DFT results

Compound & Symmetry & Method & Maximum spin moment within an atomic sphere [μB] \\
\hline
triclinic CsK$_{2}$Fe$_{3}$P$_{4}$O$_{14}$Cl & P$\bar{1}$, triclinic & r²SCAN+U & 3.47 \\